First-principles data

Crystal  Space group  Case  Functional  Remark  net spin moment [μB/atom]  experiment
UZnGa  P6_3/mmc, hexagonal  -  TM  -  0.86  -
FeSi5  I4/mcm, tetragonal  lattice fixed to that of FeGa5  r²SCAN  -  0.34  -
PdNi2Co2In  P3m1, trigonal  -  WC  -  0.63  -
Cs2MnF6 (cesium hexafluoromanganate(IV))  P-3m1, trigonal  -  LDA  -  0.33  -
MoCo4Pt  F-43m, cubic  -  WC  -  0.46  -
Co4NiAl3  P4mm, tetragonal  -  PBEsol  -  0.61  -
W3VSe8  P-6m2, hexagonal  ε_biax = -0.8% in the (10-10) plane  r²SCAN+D3(BJ)  -  0.08  -
LaCo  P6_3/mmc, hexagonal  ε_biax = +0.5% in the (0001) plane  LDA  doubtful  0.24  -
FeBi2F8  C2/m, monoclinic  ε_biax = +0.5% in the (001) plane  r²SCAN0  -  0.36  -
Fe3PtNi12  P4/mmm, tetragonal  -  HSE06  -  1.27  -
NaBaVF6  P312, trigonal  ε_biax = +1% in the (0001) plane  rSCAN  -  0.22  -
SrAcFeO4  I4mm, tetragonal  ↑↑ spin arrangement  PBEsol  -  0.50  -
Mn2NiIn3  P4/mmm, tetragonal  -  PBEsol  -  0.99  -
RuPt2AgAu4  R-3m  -  GAM  -  0.30  -
RuInO4  P21/c  -  PBEsol  -  0.16  -
MnCu3Te4  P-42m, tetragonal  lattice fixed to that of MnFe3Te4  r²SCAN  -  0.30  -
Ta4CrFe3  I4/mmm, tetragonal  I4/mmm site ordering, fraction of unlike pairs = 50%  PBEsol  -  0.20  -
Ru2Ir9Co  P4/mmm, tetragonal  ε_biax = +0.5% in the (100) plane  PBEsol  doubtful  0.06  -
MnRu2Al3  P4/mmm, tetragonal  -  r²SCAN  -  0.59  -
UAu4Al  F-43m  -  r²SCAN  -  0.50  -
Co3Zn2  P4/mmm, tetragonal  -  PBEsol  doubtful  0.75  -
CrAu4  I4/m, tetragonal  ↑↑ spin arrangement  HSE06  -  0.85  -
Mn2CrB6  P6/mmm, hexagonal  -  PBEsol  -  0.49  -
LiLa2RuO6  C2/m  -2.4% biaxial strain in the (001) plane  HLE16  -  0.30  -
UNI  P4/nmm, tetragonal  -  optB88-vdW+U  -  0.67  -
IrRhCoCu  P3m1, trigonal  -  LDA  -  0.56  -
Mn2Pt5Co  P3m1, trigonal  ε_biax = +3% in the (0001) plane  PBEsol  -  1.21  -
Cr3FeS4  I-42m, tetragonal  -  HISS  -  1.75  -
Mo3Co3Pt2  Pmm2, orthorhombic  -  HSE06  -  0.88  -
Ni2AgCu5  C2/m, monoclinic  +3% [001] uniaxial strain  HSE03  -  0.19  -
Co2Cu2Ni  P1  -  HSE06  -  0.89  -
Heusler Co2MnGa  Fm-3m, cubic  -  r²SCAN  -  1.07  saturation moment per atom 1.01 μB (L21, spontaneous magnetisation at 4.2 or 5 K)